Computed values

rigid-ion Morse (force field) run on Ti2SiGeO8 in Imm2, no. 44, (001) in-plane biaxial strain of -3%, no out-of-plane cell relaxation finished: strain energy = 33.40 meV per atom, ⟨σ∥⟩ (tension positive) = -20.14 GPa
PBE run on cubic Laves phase LuAl2 in Fd-3m, -0.75% biaxial strain in the (001) plane finished: D_calc = 6.590 g cm⁻³, mean nearest-neighbour distance = 2.880 angstrom, shortest Lu–neighbor distance in the first coordination shell = 3.196 angstrom, longest Lu bond length in the first coordination shell = 3.346 angstrom, out-of-plane strain ε⊥ for the (001) orientation = 0.322 %; vs measured: unstrained LuAl2 (Fd-3m): density 6.552 g/cm³ (X-ray density)
PBE run on Zr-Ga compound Zr3Ga2 in P4/mbm, no. 127, in the Nb3Ga2 lattice finished: DOS within ~0.2 eV of EF = 0.937 states/eV per atom
LDA run on PtVGeSi in Pm, no. 6, -1.5% biaxial strain parallel to (001) finished: DOS within ~0.2 eV of EF = 0.636 states/eV per atom
PBE run on double perovskite Cs2NaLaCl6 (remark: doubtful) finished: harmonic average of the effective mass of holes over crystal directions = 2.287 mₑ
PBE+D3 run on CsRbF2 (cesium rubidium fluoride) in P4/mmm, no. 123 finished: theoretical lowest direct bandgap = 5.264 eV
r2SCAN run on Mg2Zn3O5 (magnesium zinc oxide) in Imm2, no. 44, (010) in-plane biaxial strain of +3%, no out-of-plane cell relaxation finished: theoretical VBM–CBM gap = 1.8 eV; vs measured: Zn0.6Mg0.4O (alloy, wurtzite, P63mc): optical gap 4.35 eV (film, 298 K, direct-gap plot, excitonic edge, barrier layer, optical transmittance)
SevenNet-l3i5 (machine-learned potential) run on HfZr2NbSe8 (hafnium zirconium niobium selenide) in Pmm2, no. 25 finished: formation energy per atom = -0.9 eV/atom